Calculated properties

- amorphous ternary oxide containing indium and gallium in a mole ratio of 1 to 2, In atom (bonded to 5 O; 2.54 Å from the defect) at an O vacancy (charge +2; the missing O was bonded to 1 In and 2 Ga; nearest metals Ga at 1.7 Å, Ga at 2.0 Å, In at 2.5 Å, Ga at 3.0 Å and Ga at 3.0 Å): r2SCAN (remark: not checked against measurements; a learned potential made the glass; without the cell's charged background, about 0.2 eV higher per unit of positive charge; with the core hole its sign may differ) initial-state indium 1s core-electron binding energy minus its mean value in the film without defects 0.55 eV, In 1s BE shift (initial state only, same atom, defective minus pristine) 0.27 eV
- orthorhombic titanium disilicide in No. 70, added S atom, on the Si sublattice, displacing the host Si, axes ordered a < b < c: PBEsol + defect scattering theory (remark: not checked against measurements; less reliable, as a host atom has left its site) Δρ0,avg/c in the dilute limit 14.7 μΩ cm per at.%
- the aqueous cleavage of the Si-C bond of Si(OH)3-CH3 (a cluster model of a low-k organosilicate) by water, 1 further explicit water, in pure water, direct path with no adduct: ωB97M-V/C-PCM//B3LYP-D4 (remark: this method missed its lab check) effective activation Gibbs energy at 25 °C (maximum rise above the lowest preceding minimum, reactants included) 207.0 kJ mol⁻¹, log10 of the reaction rate per bond in 1/s from the Eyring equation for pure water at 25 °C -23.5
- interstitial H in amorphous In-W-Zn oxide (In:W:Zn = 3:1:2), mean over sites: HISS (remark: a learned potential made the glass; not checked against measurements; leaves out levels buried in the valence band, so may be too shallow) filled Kohn-Sham defect level relative to the conduction band minimum, charge -1, as a hydroxyl beside two trapped electrons -1.98 eV
- MgZnO2 (Pmc21) with Cl on 6.25% of the O sites (2.6×10²¹ cm⁻³), ordered alloy, periodic array of neutral dopants, site beside 2 Mg and 2 Zn, at the undoped r2SCAN lattice, site symmetry m, no spin-orbit coupling: r2SCAN (remark: not checked against measurements; another form is close in energy, and other methods may prefer it) VBM shift upon doping, with host-core alignment -0.119 eV, unfolded weight at the valence band edge Ev 88 %, Cl character at the top of the valence band 1.0 %, doping-induced conduction band edge shift (aligned at the host cores) 0.032 eV, CBM spectral weight 96 %, Cl character at the bottom of the conduction band 3.1 %
- CuAu-type InGaAs₂, In-site Si, In and Ga in alternate (001) planes (the real alloy is mostly random), charge +1, D2d symmetry, local vibrational mode: the highest of 2: HSE06 at r2SCAN's lattice harmonic frequency calculated in the 64-atom host supercell with one k-point 368 1/cm
- the reaction Ru(Cp)* → Ru(cyclo[CCHCHCHCH])* + H* on Ru(10-11): harmonic transition-state theory on rev-vdW-DF2 (remark: this method missed its lab check on barriers; an adsorbate's ring lies on the surface, and has nearly left its metal) log₁₀(k_−1/s⁻¹), reverse step, per site with θ = 1 for each reacting adsorbate, T = 300 °C 3.7
- cubic gallium phosphide, Mg–H complex (Mg_Ga–Hᵢ), charge 0, Cs symmetry, local vibrational mode: the 3rd highest of 6: HSE06 at r2SCAN's lattice (remark: the cell may be too small) harmonic frequency calculated in the 64-atom host supercell with one k-point 505 1/cm
- a-Ga₂O₃, Ga atom (bonded to 4 O at 1.84 to 1.90 Å), quenched structure 5, no defects: r2SCAN with semicore states (remark: such values missed their lab check; a learned potential made the glass) quadrupole interaction constant C_Q of the ⁷¹Ga nucleus -23.0 MHz
- Sn-alloyed polar Pca2₁ Hf₀.₅Zr₀.₅O₂ with Sn on 6.25% of cation sites, (001) thin film, +2% epitaxial strain, one Hf₁₅Zr₁₅Sn₂O₆₄ SQS supercell, lowest unconstrained path found for ferroelectric switching of 32 f.u.: PBEsol (remark: not checked against measurements; the path passes a structure below both polar states; its saddle is one of uniform reversal) energy barrier to polarisation reversal, ΔEb 9.5 meV per formula unit
- hydrogenated amorphous silicon carbonitride (SiCN:H) with 21% H (modelled as Si46N32C26H28), reaction Si-H + HCl → Si-Cl + H2 of one molecule with one Si-H bond, at one 1.5 Å bond picked as typical, with the attacked Si bonded to H at 1.50, C at 1.82, C at 1.84 and C at 1.88 Å, and the leaving H to 1 Si: r2SCAN on r2SCAN+rVV10 geometries (remark: not checked against measurements; the glass is a bond-switching model; other bonds change too; this glass's gap and easiest reactions may be those of defects) energy of the unreacted molecule adjacent to the bond vs. the isolated molecule and guest-free glass 1.06 eV
- interstitial H near the GeO₂/Ge(111) interface, depth of 1.2 Å in amorphous GeO₂ from interface 1, 1 O neighbor(s) in charge state +1, 1 O neighbor(s) in charge state -1: HSE06 (remark: one site in one model; the H stays a proton, with its electrons on the stack's own atoms) net spin polarization N↑ − N↓ in charge state 0 1 μB, shortest bond length of the H atom, to O, charge state 0 0.974 angstrom, q_IAO(H), charge state 0 0.38 e, Hirshfeld spin moment of the Ge atom carrying the most spin, charge state 0 0.44 μB
- amorphous ternary oxide containing indium and zinc in a mole ratio of 1 to 5, O atom (neighbours Zn at 1.94 Å (which has 4 O), Zn at 2.02 Å (4 O), In at 2.11 Å (5 O), In at 2.31 Å (5 O); 2.4 Å from the defect) at an O vacancy (charge +2; the missing O was bonded to 2 In and 2 Zn; nearest metals Zn at 2.3 Å, Zn at 2.4 Å, In at 2.4 Å, In at 2.7 Å and Zn at 2.9 Å): r2SCAN ΔSCF (remark: not checked against measurements; a learned potential made the glass; without the cell's charged background, about 0.2 eV higher per unit of positive charge) O 1s core-level shift (CLS) from the mean O binding energy in the pristine film 0.47 eV
- wurtzite gallium nitride in No. 186, Ga-site Ca, charge 0, spin 1/2, about Cs symmetry, nucleus: Ga with 4 N at 1.93 to 1.95 Å, 4.67 Å from the atom with the most spin, mean of 2 alike: r2SCAN on HSE06 geometries e²qQ/h for ⁶⁹Ga -4.83 MHz, spin-up minus spin-down electron count in the atom's Voronoi cell 0.003 electrons
- alpha-alumina, Y–O complex (Y_Al–Oᵢ), most stable configuration of each charge state: HSE06 (remark: the supercell may bias an open shell's anisotropy; not checked against measurements) ε(+1/0) − E_VBM at ΔV/V = -1.5% (hydrostatic) 1.232 eV, ε(+1/0) − E_VBM at ΔV/V = +1.5% (hydrostatic) 1.178 eV, thermodynamic transition level ε(+1/0) relative to the valence band maximum under -2% biaxial strain in the (001) plane 1.202 eV, thermodynamic transition level ε(+1/0) relative to the valence band maximum under +2% biaxial strain in the (001) plane 1.010 eV, (+1/0) charge transition level above the VBM at -1% strain under uniaxial stress along [100], most favorable defect orientation 1.161 eV, (+1/0) charge transition level above the VBM at +1% strain under uniaxial stress along [100], most favorable defect orientation 1.080 eV
- HZO in No. 7, Si–Si complex (Si_Hf–Si_Hf), polar orthorhombic phase, Hf and Zr in alternate (001) planes, charge -1, spin 1/2, about C1 symmetry, nucleus: Zr with 8 O at 2.15 to 2.62 Å, with the most spin: r2SCAN on HSE06 geometries (remark: this charge is never the stable one) spin-up minus spin-down electron count in the atom's Voronoi cell 0.570 electrons
- formation of SiH₃SiH₂* and SiH₃* from Si₃H₈* on the Si-terminated (101̄2) face of NbSi₂ precoated with silicon at 13.7 at./nm², 1.53 nm² of surface per periodic cell: rev-vdW-DF2 (remark: this method missed its lab check on clean surfaces' barriers; the layer has a lower arrangement that the search missed) activation energy (Ea) relative to the adsorbed reactant state 0.86 eV, activation energy of the reverse reaction from the separately adsorbed products 1.90 eV, transition-state energy referenced to the vapor-phase reactant 0.26 eV
- bare GaAs(110), etch step *Ga + *AsH2 + HF(g) → *Ga-F + AsH3(g) (HF turning AsH2 into AsH3; once the site has reacted with 2 HF), 1.35 nm² cell: transition-state theory on HSE06-D3(BJ)//r2SCAN+rVV10 (remark: not checked against measurements; the products lie above the transition state) log10 reaction rate (s⁻¹ per free site, from gas, 1 Torr, 600 °C) 4.3
- gaseous SiF3(OAc), name: (acetato)trifluorosilane: G0W0@ωB97X-D3(BJ)//ωB97X-D3(BJ) electron binding energy of occupied level 7, numbered downward from the highest with degenerate levels taken together 16.4 eV, electron binding energy of occupied level 8, numbered downward from the highest with degenerate levels taken together 17.1 eV, electron binding energy of occupied level 9, numbered downward from the highest with degenerate levels taken together 17.1 eV, electron binding energy of occupied level 10, numbered downward from the highest with degenerate levels taken together 17.3 eV, electron binding energy of occupied level 11, numbered downward from the highest with degenerate levels taken together 17.5 eV, electron binding energy of occupied level 12, numbered downward from the highest with degenerate levels taken together 17.8 eV
- a-InGaZnO₄ at a surface coverage of 6.9 OH/nm², reaction O-SiMe2(NMe2)* + H2O → O-SiMe2(OH)* + HNMe2 (co-reactant's ligand exchange; following O-H* + SiMe2(NMe2)2 → O-SiMe2(NMe2)* + HNMe2; the grafted Si is bonded to one O of the surface), calculated in a cell of 1.16 square nanometers: transition-state theory on HSE06-D3(BJ)//r2SCAN+rVV10 (remark: r2SCAN+rVV10 missed its lab check on barriers; a higher saddle may lie on the way; one patch of a glass that a learned potential made) log10 of the rate constant of crossing the barrier from an intermediate in s⁻¹, 300 °C 3.6, log10 of the rate constant of crossing the barrier from an intermediate in s⁻¹, 400 °C 4.9
- Hf(HBr)(NH₂)Br₂* dissociation into Hf(NH₂)Br₂* and HBr* on the Hf/N-terminated HfN(100) surface: rev-vdW-DF2 (remark: this method missed its lab check; a structure isn't fully relaxed; a bond is so stretched that an adsorbate may be little more than its pieces; freeing the products takes more than this barrier; the barrier may be far too high, as the path may not begin at the reactant's lowest pose; only an estimate, as no saddle converged; a reactant or product has no intact minimum) activation energy (Ea) relative to the adsorbed reactant state 0.42 eV
- (110) face of GaSb with no preadsorbed species, etch step *SbH + HCl(g) → Cl (on 1 Ga) + *SbH-H (HCl splitting its H-Cl bond; once the site has reacted with 1 HCl), computational cell spanning 1.58 nm² in the surface plane: transition-state theory on r2SCAN+rVV10 (remark: not checked against measurements) log10 reaction rate (s⁻¹ per free site, from gas, 1 Torr, 250 °C) 2.4, log10 reaction rate (s⁻¹ per free site, from gas, 1 Torr, 600 °C) 2.8, log10 of the elementary-step rate constant in s⁻¹ from the adsorbed state at T = 25 °C 1.4, log10 of the elementary-step rate constant in s⁻¹ from the adsorbed state at T = 250 °C 6.5, log10 of the elementary-step rate constant in s⁻¹ from the adsorbed state at T = 600 °C 9.2
- wurtzite aluminum nitride, Al-site Os, charge +3, spin 1, about C3v symmetry, nucleus: Os with 4 N at 1.86 to 1.90 Å, part of the defect and with the most spin: HSE06 spin-up minus spin-down electron count in the atom's Voronoi cell 1.163 electrons, spin-up minus spin-down s occupation in the atom's PAW sphere 0.073 electrons, p-orbital spin population in the atom's PAW sphere 0.003 electrons, Nd↑ − Nd↓ in the atom's PAW sphere 1.170 electrons, f-electron spin density integrated over the atomic PAW sphere -0.010 electrons
- gaseous Al(iBu), name: isobutylaluminium: binary-encounter-Bethe (BEB) theory on G0W0 levels//ωB97X-D3(BJ) (remark: not checked against measurements) electron-impact TICS at 8 eV 0.175 Å², electron-impact TICS at 10 eV 0.932 Å², electron-impact TICS at 12 eV 1.67 Å², electron-impact TICS at 15 eV 3.69 Å², electron-impact TICS at 20 eV 7.41 Å², electron-impact TICS at 30 eV 12.3 Å²
- amorphous Ta2O5 with 4.7 OH per nm², C atom (in C4H10AlO; bonded to H, O and 2 C) of the adsorbed product of the step O-H* + AlMe2(OiPr) → O-AlMe(OiPr)* + CH4, coverage 0.79 per nm²: r2SCAN on r2SCAN+rVV10 geometries (remark: one small patch, and a learned potential made the glass; the surface is metastable, as it has a lower form; the product may have lower forms) Q_Bader of C (ground state) 0.55 e, Bader charge of C with the core hole (hole charge included) -0.55 e, adsorbate Bader electron gain in the core-hole state (overstates charge transfer) 0.08
- H/Si(110) (H-capped everywhere but the reacting site), band of the bend of SiH bonded to Ge and two Si (2 modes per cell) at the reacting site after the step BH3(g) → BH2* + H* (at two bonded surface atoms (bare Ge and bare Ge)), cell covering 1.3 square nanometres: rev-vdW-DF2 (remark: the product may have lower forms) intensity-weighted average harmonic wavenumber 606 1/cm
- hexagonal molybdenum monocarbide in No. 187, Mo-site Zr, chemical potentials bounded by the elemental phases or spontaneous vacancy formation, competing compounds not considered: r2SCAN (remark: not checked against measurements) solution energy of Zr under Mo-rich conditions, relative to bulk Zr 0.76 eV, solution energy of Zr under C-rich conditions, relative to bulk Zr 0.33 eV
- amorphous Ga-Zn oxide (Ga:Zn = 2:1), Zn atom (with a share of the trapped electrons; neighbours O at 1.98, 2.08 and 2.16 Å; H at 2.02 Å; nearest metal Ga at 2.60 Å; 1.64 Å from the defect) at an O vacancy with one H 2.0 Å away (charge -1; as H on metal; the missing O was bonded to 2 Ga and 2 Zn; the metals nearest to the vacant site are Ga at 1.5 Å, Zn at 1.6 Å, Ga at 2.0 Å, Zn at 2.7 Å and Zn at 2.8 Å): r2SCAN ΔSCF (remark: not checked against measurements; a learned potential made the glass; metals trap two of the electrons; without the cell's charged background, about 0.2 eV higher per unit of positive charge) Zn 2p core-level shift (CLS) from the mean Zn binding energy in the pristine film -0.21 eV
- a shorted capacitor of polar (Pca21) HfO2 (001) between C-ended TaC(111) electrodes, 8 cation planes thick, rock-salt TaC strained to fit the film, single domain, polarization counted from cubic fluorite: TASK on r2SCAN+rVV10 geometries (remark: not checked against measurements; an electrode reconstructed; an interface reacted) Ez in the film (+z along the out-of-plane polarization) 5.5 MV/cm
- GeS₂ (amorphous), reaction Ge-S + H2S → Ge-SH + H-S of one molecule with one Ge-S bond, for one representative 2.21 Å Ge–S bond, attacked Ge coordinated by 4 S, leaving S by 2 Ge, Ge–S–Ge angle 98°: rev-vdW-DF2 on r2SCAN+rVV10 geometries (remark: not checked against measurements; a learned potential made the glass) energy of the unreacted molecule adjacent to the bond vs. the isolated molecule and guest-free glass 0.30 eV
- cubic ruthenium aluminide in No. 221, random substitution of ruthenium by nickel, c = 11.8/100 per lattice site, or 24% relative to Ru sites only, static ions, directional average: r2SCAN + Kubo-Greenwood on PBEsol geometries residual resistivity ρ0 27.0 μΩ·cm, concentration-normalised residual resistivity of the defects 2.3 μΩ cm per % of sites
- P21/c monoclinic phase of Hf₀.₅Zr₀.₅O₂ with Sc dopants on 9.38% of cation sites and V co-dopants on 9.38%, fully relaxed Hf₁₃Zr₁₃Sc₃V₃O₆₄ supercell, one special quasi-random structure: LDA (remark: not checked against measurements) direction-averaged optical permittivity 5.61